hexagonal CeBr3 in P63/m by MS0 => largest atomic spin magnetic moment 0.914 μ_B
orthorhombic CoBaO2 in Cmme, +1.5% biaxial strain in the (010) plane by DFT-HSE06 => largest atomic spin magnetic moment 2.615 μ_B
C4H12Br4CuN2 in C2/c by HSE06+D3 => largest atomic spin magnetic moment 0.561 μ_B
triclinic C12H11Cl3CoN6 in P-1 by RS-DDH => largest atomic spin magnetic moment 2.578 μ_B
cubic TiSc3O in Pm-3m by SCAN (remark: not the ground state; doubtful: differences from other cells or methods may come from unequal k-meshes, smearings or other settings) => largest atomic spin magnetic moment 1.424 μ_B
monoclinic C4H16Cl4FeN2 in P21/c, at 1 GPa by HSE06+D3(BJ) => largest atomic spin magnetic moment 3.592 μ_B
monoclinic TiCsSe2 in C2/c by LAK => largest atomic spin magnetic moment 0.885 μ_B
KMnVF6 in P312, -1% biaxial strain in the (0001) plane by DFT-r2SCAN => largest atomic spin magnetic moment 4.605 μ_B, total energy per atom referenced to zero strain 1.103 meV/atom, average in-plane stress (σxx + σyy)/2 (tensile > 0) -0.893 GPa